Computed values

Q: What does DFT (LDA) give for IrGe [P6₃/mmc, hexagonal]?
A: The lowest optical-branch frequency at the BZ center (negative for an imaginary mode) is 79.72 1/cm.

Task: estimate the DFT-PBEsol result for cubic ScF₃.
Answer: maximum phonon frequency at Γ (simulation cell) 642.8 1/cm

Q: What does r2SCAN+rVV10 give for SrNiGe₃ [I4mm, tetragonal]?
A: The V/N is 18.8 Å3/atom.

Q: What does DFT-HSE06 give for InGa₃P₂Sb₂ [P-4m2, tetragonal]?
A: The lowest optical-branch frequency at the BZ center (negative for an imaginary mode) is 53.88 1/cm.

Task: estimate the PET-OMAD-S (machine-learned potential) result for HfZrAsN [R3m, rhombohedral].
Answer: V/N 15.2 Å3/atom

Q: What does MACE-MPA-0 (machine-learned potential) give for SrYPt₂Ga₂ [P-3m1, trigonal]?
A: The modulus of rigidity (Hill average) is 27.16 GPa, the Young's modulus (Voigt–Reuss–Hill average) is 71.98 GPa, the C11 is 134.3 GPa, the C12 is 76.24 GPa, the C13 is 45.35 GPa and the C33 is 69.43 GPa.

Q: What does HSE12s give for Nb₂CoIr₃ [C2/m, monoclinic] (remark: doubtful: the cell and its end members may not have kept one structure)?
A: The enthalpy of mixing ΔH_mix from the Fd-3m end members NbCo₂ and NbIr₂ is -406.2 meV per atom.

Q: What does DFT-r2SCAN give for MgIrPtZn [F-43m]?
A: The unit cell dimension a is 6.112 Å, the ρ_calc is 13.87 g/cm3 and the ⟨dNN⟩ is 2.647 Å.

Task: estimate the DFT-HSE06 result for La2AsS [P4/mmm].
Answer: V/N 27.4 Å3/atom

Task: estimate the DFT-PBEsol result for BaCa2LaIr [P4/mmm] (remark: without LO-TO splitting).
Answer: highest-frequency Γ mode without LO–TO splitting 204 1/cm

Task: estimate the DFT-r2SCAN result for AuInS₂ [R-3m, rhombohedral].
Answer: formation energy per atom -0.54 eV per atom

Task: estimate the LDA+U result for RbCrF₆ [R-3, rhombohedral].
Answer: V/N 13.3 Å3/atom

Task: estimate the DFT-r2SCAN result for AuZn5 [P-62m] (at 5 GPa).
Answer: dilatation ΔV/V -3.965 %

Q: What does DFT-HSE06 give for Cs₂SnP₂ [Ibam, orthorhombic]?
A: The theoretical lowest direct bandgap is 2.373 eV, the harmonic mean of the directional hole effective masses is 1.075 m0, the modulus of rigidity (Hill average) is 7.61 GPa, the Young's modulus (Voigt–Reuss–Hill average) is 20.01 GPa, the Poisson's ratio (Voigt–Reuss–Hill average) is 0.315 and the longitudinal wave velocity of the polycrystalline aggregate is 2.678 km/s.

Q: What does DFT-PBEsol give for SiGeN2O [P1] (remark: without LO-TO splitting)?
A: The highest-frequency Γ mode without LO–TO splitting is 935 1/cm.

Q: What does PBEsol+DMFT give for Ta₃V₃Se₄ [Amm2, orthorhombic]?
A: The largest persistent d-electron local moment in the paramagnet is 0.442 μ_B, the instantaneous d-shell moment (maximum over sites) is 1.930 μ_B and the effective mass enhancement is 1.279.

Q: What does HSE06+D3 give for 1T-PtS₂ [P-3m1, trigonal] (-1.5% biaxial strain in the (10-10) plane)?
A: The theoretical lowest direct bandgap is 1.662 eV.

Task: estimate the SCAN+rVV10 result for Cd₂B [P-3m1, trigonal].
Answer: DOS within ~0.2 eV of EF 0.282 states/eV per atom

Task: estimate the DFT-r2SCAN result for BiTaO₄ [Cm, monoclinic].
Answer: formation energy per atom -2.34 eV per atom

Task: estimate the DFT-HSE06 result for Mn3Co4Pb [I4/mmm].
Answer: magnetic moment per atom 2.37 μ_B/atom

Q: What does MACE-MPA-0 (machine-learned potential) give for BaAuSiGe2 [I4mm]?
A: The C44 is 33.00 GPa, the Poisson's ratio (Voigt–Reuss–Hill average) is 0.312, the longitudinal wave velocity of the polycrystalline aggregate is 3.614 km/s, the polycrystalline transverse sound velocity is 1.888 km/s and the Debye temperature from elastic wave velocities is 221.7 K.

Task: estimate the SOGGA result for CrIr₅ [Cmmm, orthorhombic].
Answer: formation energy per atom -0.14 eV per atom

Q: What does r2SCAN+D3(BJ) give for MoVS4 [P2/m]?
A: The formation energy per atom is -0.92 eV per atom.

Q: What does BEEF-vdW give for NaAuS2 [P4/mbm]?
A: The formation energy per atom is -0.49 eV per atom.